DFT results

Calculations on an O monovacancy in monoclinic hafnia (on the O site with 4 Hf neighbours at a mean 2.20 Å, net spin 1 μB at charge -1 and 2 μB at charge -2) with DD-r2SCAN (remark: the spin is unsure; the host also self-traps holes; such values missed their lab check) yield an emission width at 0 K (hole capture at charge -2) of 0.45 eV.
Calculations on P replacing Al in α-aluminum oxide (R-3c) (net spin 1 μB at charge -1 and 0 μB at charge -2) with HSE06 hybrid DFT (remark: such values missed their lab check) yield an emission width at 0 K (hole capture at charge -2) of 0.64 eV.
With HSE06 hybrid DFT, we obtain for P replacing N in β-silicon nitride (on the N site with 3 Si neighbours at a mean 1.73 Å, net spin 0 μB at charge +2 and 1 μB at charge +1) (remark: one charge is never the lowest (negative U); such values missed their lab check) an emission width at 0 K (electron capture at charge +2) of 0.61 eV.
Calculations on Os replacing Si in 4H-silicon carbide (P63mc) (on the quasi-cubic site of Si, net spin 1 μB at charge +1 and 0 μB at charge 0, in a metastable form at charge 0) with r2SCAN meta-GGA (remark: such values missed their lab check) yield an emission width at 0 K (electron capture at charge +1) of 0.33 eV and an emission width at 0 K (hole capture at charge 0) of 0.33 eV.
With r2SCAN meta-GGA, we obtain for Ag replacing Ga in wurtzite gallium nitride (P63mc) (net spin 2 μB at charge 0 and 1 μB at charge -1) (remark: such values missed their lab check) an emission width at 0 K (electron capture at charge 0) of 0.34 eV and an emission width at 0 K (hole capture at charge -1) of 0.32 eV.
Calculations on a defect pair of substitutional Ga and a C interstitial in diamond cubic silicon (net spin 1 μB at charge 0 and 0 μB at charge -1, in a metastable form at charge -1) with HISS (remark: such values missed their lab check) yield an emission width at 0 K (hole capture at charge -1) of 0.15 eV.
With DD-r2SCAN, we obtain for Be on Al's site next to a vacancy of Al in wurtzite AlN (P63mc) (net spin 1 μB at charge -1 and 0 μB at charge -2) (remark: the spin is unsure; may be a broken-symmetry spin state; the pair isn't bound at some charges; such values missed their lab check) an emission width at 0 K (electron capture at charge -1) of 0.56 eV and an emission width at 0 K (hole capture at charge -2) of 0.50 eV.